tetragonal Cs₂MnI₂Br₄ (I4/mmm) was studied in r2SCAN+U+rVV10, where its effective density of valence states at 300 K equals 1.2e+20 per cm³, its distance to the next valence band of its spin equals 0.00 eV and its distance to the valence top of the other spin equals 0.02 eV.

Within r²SCAN, orthorhombic Ca₄AuZn₃ (Pmm2) is found to have a mean Bader charge (Ca) of 1.33 e, a mean Bader charge (Au) of -1.77 e and a mean Bader charge (Zn) of -1.18 e.

trigonal KSc(SO₄)₂ (P3̄m1) was studied in r2SCAN + SOC, where its valence spin splitting equals 0.00 meV, its valence spin splitting coefficient α equals 0.00 eV Å, its conduction spin splitting equals 0.00 meV and its conduction spin splitting coefficient α equals 0.00 eV Å.

cubic KUS₃ (Pm3̄m) was studied in r2SCAN+rVV10, where its net moment equals 0.00 μB/atom.

BaP2TeO8 (R32) was studied in r²SCAN, where its mean electron mass equals 3.80 m_e.

Within r2SCAN+rVV10, Ba8Bi5Se (I-4) is found to have a mean Bader basin volume (Ba) of 31.0 Å³, a mean Bader basin volume (Bi) of 56.7 Å³ and a mean Bader basin volume (Se) of 45.3 Å³.

Within r²SCAN, Li15MgCd4 (P4/mmm) is found to have a states at the Fermi level per eV per atom of its element (Cd 4d) of 0.004.

Within r2SCAN shifted to the HSE06 gap, KSbO2 (C2/c) is found to have a refractive index at 589 nm (along b) of 1.88, a refractive index at 589 nm (at 23° from a) of 1.98 and a refractive index at 589 nm (at 12° from c) of 2.08.

cubic mercury selenide (Pm3̄n) was studied in r2SCAN+rVV10, where its mean Bader basin volume (Hg) equals 28.7 Å³ and its mean Bader basin volume (Se) equals 32.8 Å³.

Within r²SCAN, BiAlO3 (Pnma) is found to have a quadrupole coupling size (Al) of 0.260 MHz and a highest NQR line (Al) of 0.070 MHz.

Within r2SCAN+rVV10, TeSeBr (Cmcm) is found to have a mean Bader basin volume (Te) of 25.9 Å³, a mean Bader basin volume (Se) of 31.2 Å³ and a mean Bader basin volume (Br) of 36.0 Å³.

Within r²SCAN, orthorhombic Ti₃Pt₃Zn₂ (Immm) is found to have a states at the Fermi level of 0.41 per eV per atom.

Within r²SCAN, orthorhombic ZrVB₄ (Pbam) is found to have a states at the Fermi level per eV per atom of its element (Zr 4d) of 0.29, a states at the Fermi level per eV per atom of its element (V 3d) of 0.65 and a states at the Fermi level per eV per atom of its element (B 2p) of 0.065.

tetragonal LaMg₄In₁₅ (P4/mmm) was studied in r²SCAN, where its interband ε2 (0.5 eV) equals 208, its interband ε2 (0.75 eV) equals 128, its interband ε2 (1 eV) equals 81, its interband ε2 (1.25 eV) equals 55, its interband ε2 (1.5 eV) equals 37 and its interband ε2 (2 eV) equals 17.

Within r²SCAN, tetragonal Sr₂Cu₂SeSF₂ (P4mm) is found to have an elastic constant (C11) of 136 GPa, an elastic constant (C12) of 31.1 GPa, an elastic constant (C13) of 50.9 GPa, an elastic constant (C33) of 94.2 GPa, an elastic constant (C44) of 37.2 GPa and an elastic constant (C66) of 24.1 GPa.

Within r²SCAN, Pb4TiO6 (Cc) is found to have an elastic constant (C46) of 1.0 GPa.

Within r²SCAN, LaNiZn2Ga (Imm2) is found to have a unscreened plasma energy of free electrons of 4.67 eV, a least unscreened plasma energy over polarisations of 3.56 eV, a lowest plasmon of 13.11 eV, a plasmonic quality −ε1/ε2 at 633 nm of 0.35, a sunlight absorbed by an opaque piece of 35 % and a daylight through a 10 nm film of 30 %.

orthorhombic Zr₃Ti₁₃ (Amm2) was studied in r²SCAN, where its computed band gap equals 0.00 eV.

Within r²SCAN, orthorhombic LaY₂Mg₃Rh₂Pt (Amm2) is found to have a permittivity at 633 nm (ε1) of -3.0 and a permittivity at 633 nm (ε2) of 19.

K2GaB5O10·4H2O (C2221) was studied in r²SCAN, where its r2SCAN gap without the coupling equals 5.53 eV.

tetragonal TaNb₂V (P4/mmm) was studied in r²SCAN, where its quadrupole coupling size (Nb) equals 5.30 MHz, its highest NQR line (Nb) equals 0.884 MHz, its field gradient Vzz (V) equals -0.40 ×10²¹ V/m², its field gradient's asymmetry (V) equals 0.00, its quadrupole coupling size (V) equals 0.500 MHz and its highest NQR line (V) equals 0.107 MHz.

Within r²SCAN, tetragonal GdFe₄Al₈ (I4/mmm) is found to have a bulk modulus of 118 GPa.

rhombohedral Ba₆Sr₈Ca (R3̄) was studied in r²SCAN, where its volume equals 60.6 Å³/atom.

orthorhombic Tm₃Ru₂Ge₃ (Cmcm) was studied in r²SCAN, where its permittivity at 633 nm (ε1) equals 3.3 and its permittivity at 633 nm (ε2) equals 15.

monoclinic Mg₂AgGaAl (P2₁/m) was studied in r²SCAN, where its states at the Fermi level equals 0.25 per eV per atom.

Within r²SCAN, LaMn2GeN (Cmcm) is found to have a shear modulus of 66.8 GPa, a Young's modulus of 163 GPa, a Poisson ratio of 0.22, a density of 6.69 g/cm³, a hydrostatic bulk modulus of 95.9 GPa and a universal anisotropy index of 0.09.

orthorhombic NaCdSb (Pnma) was studied in r2SCAN+rVV10, where its electrons per atom (filled shells, Cd 4d) equals 10, its band centre from the valence band top (filled shells, Cd 4d) equals -9.24 eV, its electrons per atom (filled shells, Sb 5s) equals 1.8, its band centre from the valence band top (filled shells, Sb 5s) equals -9.31 eV, its electrons per atom (filled shells, Sb 5p) equals 4.6 and its band centre from the valence band top (filled shells, Sb 5p) equals -2.30 eV.

Within r2SCAN+U, monoclinic K₃Fe₂(PO₄)₃ (C2/c) is found to have a distance to the next valence band of its spin of 0.00 eV.

tetragonal CaSc₄In₅ (P4/mmm) was studied in r²SCAN, where its magnetisation equals 0.032 T and its spin polarisation at Fermi level equals 13 %.

monoclinic Rb₂MgU₂Se₆ (C2/m) was studied in HSE, where its computed band gap equals 2.05 eV.

tetragonal HfZr₃Rh₂ (P4mm) was studied in r²SCAN, where its energy of formation equals -0.60 eV/atom.

monoclinic Sc₃GeTe₂ (C2/c) was studied in r²SCAN, where its mean Bader charge (Sc) equals 1.58 e, its mean Bader charge (Ge) equals -1.99 e and its mean Bader charge (Te) equals -1.37 e.